Calculated properties

gas-phase dissociative electron attachment e⁻ + SiMe3(SH) → SiMe2(SH)⁻ + CH3; ωB97M-V//ωB97X-D3(BJ) (remark: not checked against measurements); thermochemical threshold Eth(0 K) 2.47 eV
dissociative electron attachment to gas-phase PtF4 yielding F⁻ and PtF3; r2SCAN-D4//ωB97X-D3(BJ) (remark: not checked against measurements); thermochemical threshold Eth(0 K) 0.28 eV
amorphous Ga-Zn oxide (Ga:Zn = 1:2), Ga atom (bonded to 4 O; 3.49 Å from the defect) at interstitial H (charge +1; as a hydroxyl; nearest metals Zn at 2.5 Å, Zn at 2.7 Å, Zn at 2.8 Å, Ga at 2.8 Å and Ga at 3.1 Å); DFT (r2SCAN) (remark: such values missed their lab check; a learned potential made the glass; includes a lasting rearrangement of the glass; the sign means little, as η is near 1); ⁷¹Ga quadrupolar coupling constant C_Q -27.0 MHz; ηQ 0.94
amorphous In-Ga-Zn oxide (In:Ga:Zn = 3:1:2), O atom (bonded to 3 In and 1 Zn at 2.01 to 2.23 Å), defect-free, quenched sample 4; r2SCAN with semicore states (remark: such values missed their lab check; a learned potential made the glass); ¹⁷O QCC (C_Q) -1.66 MHz